Calculated properties

According to DFT (r2SCAN), triclinic Fe7Al12 (P-1) has a volume of 13.6 Å³ per atom.